{"compound": "Ga8TeSe6S", "space_group": "P3m1", "system": "neutral Ga vacancy (site 3 of 8), 48-atom cell, μi = μi(pure element)", "method": "HSE06+D3(BJ)", "remark": "doubtful: it includes the strain energy of another functional's geometry", "E_form [eV]": 1.79}
{"compound": "GaAuTi4C2", "space_group": "P-6m2", "system": "neutral C vacancy, 32-atom cell, μi = μi(pure element)", "method": "HSE06", "remark": "doubtful: it includes the strain energy of another functional's geometry", "E_form [eV]": 3.17}
{"compound": "Y5C", "space_group": "R-3m", "system": "neutral interstitial C, Y-rich case, periodic cell with 24 atoms", "method": "HSE06", "remark": "doubtful: it includes the strain energy of another functional's geometry", "E_form [eV]": 0.28}
{"compound": "CoIrScB2", "space_group": "I-4m2", "system": "neutral Co vacancy, 25-atom cell, μi = μi(pure element)", "method": "r²SCAN+rVV10", "E_form [eV]": 2.03}
{"compound": "Zn4SrSi3", "space_group": "P4/mmm", "system": "neutral Si-on-Zn antisite defect, 32-atom cell, μi = μi(pure element)", "method": "r²SCAN+SOC", "remark": "doubtful: it includes the strain energy of another functional's geometry", "E_form [eV]": 1.00}
{"compound": "Ga4CuPt3Ca2", "space_group": "P-4m2", "system": "neutral Ga-on-Pt antisite defect (4-fold site), 30-atom cell, μi = μi(pure element)", "method": "HSE06", "remark": "doubtful: it includes the strain energy of another functional's geometry", "E_form [eV]": 1.18}
{"compound": "Ga3InTe2Se2", "space_group": "R3m", "system": "neutral Se vacancy (site 1 of 2), 32-atom cell, μi = μi(pure element)", "method": "HSE06+D3(BJ)", "remark": "doubtful: it includes the strain energy of another functional's geometry", "E_form [eV]": 3.01}
{"compound": "AgCoBa2N", "space_group": "P4/mmm", "system": "neutral Co vacancy, 30-atom cell, μi = μi(pure element)", "method": "PBEsol", "E_form [eV]": 2.12}
{"compound": "CuK2P", "space_group": "Cmcm", "system": "neutral interstitial Cu, 32-atom cell, μi = μi(pure element)", "method": "r2SCAN", "E_form [eV]": 2.69}
{"compound": "Sr2Rh4NiSb3", "space_group": "P-4m2", "system": "neutral Sr vacancy, 30-atom cell, from the pure elements", "method": "HSE06", "remark": "doubtful: it includes the strain energy of another functional's geometry", "E_form [eV]": 2.95}
{"compound": "Ti2Pd2InGa", "space_group": "P-6m2", "system": "neutral In vacancy, 36-atom cell, from the pure elements", "method": "r2SCAN", "E_form [eV]": 1.32}
{"compound": "SnSi7C2", "space_group": "Cm", "system": "neutral Li interstitial, 30-atom cell, μi = μi(pure element)", "method": "r2SCAN", "E_form [eV]": 0.32}
{"compound": "Al8MgSr3", "space_group": "R3m", "system": "neutral Mg vacancy, 48-atom cell, μi = μi(pure element)", "method": "PET-OMAD-S (machine-learned potential)", "E_form [eV]": 0.98}
{"compound": "Al4Ga4As7Sb", "space_group": "Cm", "system": "neutral Al vacancy (site 1 of 4), 32-atom cell, μi = μi(pure element)", "method": "HSE06", "remark": "doubtful: it includes the strain energy of another functional's geometry", "E_form [eV]": 4.63}
{"compound": "RuNb3", "space_group": "Fm-3m", "system": "neutral H interstitial, 32-atom cell, μi = μi(pure element)", "method": "PBEsol", "E_form [eV]": 0.04}
{"compound": "In8PAs7", "space_group": "Pm", "system": "neutral As vacancy (site 5 of 7), 32-atom cell, μi = μi(pure element)", "method": "PBEsol", "E_form [eV]": 2.24}
{"compound": "Al2NP", "space_group": "P3m1", "system": "neutral N vacancy (site 2 of 2), 32-atom cell, μi = μi(pure element)", "method": "PBEsol", "remark": "doubtful", "E_form [eV]": 3.93}
{"compound": "Al3Co2Ru", "space_group": "P4/mmm", "system": "neutral Ru vacancy, 24-atom cell, μi = μi(pure element)", "method": "vdW-DF-cx", "remark": "doubtful: it includes the strain energy of another functional's geometry", "E_form [eV]": 1.31}
{"compound": "PaCs2F7", "space_group": "C2/c", "system": "neutral H interstitial, 40-atom cell, μi = μi(pure element)", "method": "PBEsol", "E_form [eV]": 2.56}
{"compound": "RbAuF6", "space_group": "R-3", "system": "neutral F interstitial, 24-atom cell, from the pure elements", "method": "r2SCAN", "E_form [eV]": 0.93}
{"compound": "Pd2Te3", "space_group": "R-3m", "system": "neutral Te-on-Pd antisite defect, Te-rich case, periodic cell with 35 atoms", "method": "rVV10", "remark": "doubtful: it includes the strain energy of another functional's geometry", "E_form [eV]": 0.65}
{"compound": "Ga4Co2Zr3", "space_group": "P-6", "system": "neutral Co-on-Ga antisite defect (12-fold site), 27-atom cell, μi = μi(pure element)", "method": "r²SCAN+rVV10", "remark": "doubtful: it includes the strain energy of another functional's geometry", "E_form [eV]": 1.14}
{"compound": "Ga2MnTa", "space_group": "P4/mmm", "system": "neutral Ga-on-Mn antisite defect, 32-atom cell, μi = μi(pure element)", "method": "PBEsol", "E_form [eV]": -0.08}
{"compound": "AuMn4SiC2", "space_group": "P-6m2", "system": "neutral Si-on-Au antisite defect, 32-atom cell, μi = μi(pure element)", "method": "HSE06", "remark": "doubtful: it includes the strain energy of another functional's geometry", "E_form [eV]": 0.30}